Interstitial S in RuSi (Pm-3m) (most stable site, S next to 2 Si and 4 Ru, S taken from H2S with release of H2) was studied in RPBE on rescaled r2SCAN geometries (remark: not checked against measurements; the small cell strains the interstitial, raising its energy), where its solution energy (without zero-point energy) equals 6.57 eV and its solution energy (with zero-point energy from r2SCAN) equals 6.51 eV.
Within HSE06-D3(BJ)//r2SCAN+rVV10, the etch step *Ga + *OH + HCl(g) + H2O(g) → *Ga-Cl + H2O(g) + H2O(g) (HCl turning OH into H2O, with H2O as the proton's relay) on GaN(10-10) with each topmost Ga capped by one OH and each topmost N by one H (0.99 nm² cell) (remark: not checked against measurements) is found to have an activation barrier (from an intermediate) of 0.29 eV, a transition-state energy (relative to the separated reactants) of -1.02 eV, a reverse barrier (from the adsorbed products) of 0.50 eV and an overall barrier (largest rise from any state to a later one, desorption included) of 0.86 eV.
Ag2CaGe2 (#139) was studied in LAK (remark: not checked against measurements), where its product ρλ of resistivity and mean free path (constant mean free path, along a) equals 18.5 ×10⁻¹⁶ Ω m², its product ρλ of resistivity and mean free path (constant mean free path, along c) equals 12.4 ×10⁻¹⁶ Ω m² and its product ρλ of resistivity and mean free path (constant mean free path, averaged over directions) equals 15.9 ×10⁻¹⁶ Ω m².
Within r2SCAN-D4/SMD//B3LYP-D4, H2PO4⁻-mediated Si–N bond breaking in the Si(NH2)3-N(SiH3)2 cluster model of silicon nitride in water (3 further explicit waters, etchant at 1 mol/L, associative path) (remark: this method missed its lab check; probably overstates the barrier, as another protonated group would leave first; ωB97M-V's Si-N barriers are far below those from measured etch rates) is found to have a Gibbs energy barrier at 25 °C (largest rise from the reactants or any minimum reached first, even off the path) of 52.2 kJ/mol and a log10 of the Eyring rate per bond in s⁻¹ (25 °C, 1 mol/L of etchant) of 3.6.
Al-terminated B20 PtAl(110) with a flat, clean surface (cut with its top layer 0.65 Å above the next (Al/Pt) layer, primitive surface cell) was studied in r²SCAN, where its relaxation of the top interlayer spacing (negative if it contracts) equals -13.8 %.
Within r²SCAN, an O atom (bonded to 4 In; 2.61 Å from the defect) at an O vacancy holding two H (charge 0; as two H on metals; the missing O was bonded to 3 In; nearest metals In at 2.0 Å, In at 2.4 Å, In at 2.5 Å, In at 2.6 Å and In at 3.1 Å) in amorphous 5:1:6 indium-gallium-zinc oxide (remark: such values missed their lab check; a learned potential made the glass; includes a lasting rearrangement of the glass) is found to have a quadrupole coupling C_Q of ¹⁷O of 2.73 MHz and a field-gradient asymmetry η of 0.45.
the third transition state in the aqueous cleavage of the Si-Ge bond of Si(GeH3)(OH)2-GeH3 (a cluster model of SiGe) by water (3 further explicit waters, in pure water, associative path; at this point: H transfer) was studied in B3LYP-D4/C-PCM, where its Si-Ge distance (bond to the leaving group) equals 4.571 Å and its magnitude of the imaginary frequency equals 728 cm-1.
A C atom (in C8H13HfO; bonded to H, 2 C and Hf; one of 4 alike) of the adsorbed product of the step O-H* + Hf(MeCp)2Me(OMe) → O-Hf(MeCp)Me(OMe)* + MeCpH on low-cristobalite SiO2 (101) facet terminated by single silanols at 4.9/nm² (coverage 0.61 per nm²) was studied in r2SCAN on r2SCAN+rVV10 geometries (remark: the product may have lower forms), where its Bader charge of C (ground state) equals -0.19 e, its Bader charge of C (with the core hole, counting its charge) equals -1.29 e and its adsorbate's gain of Bader electrons with the core hole (which overstates the charge transfer) equals 0.09.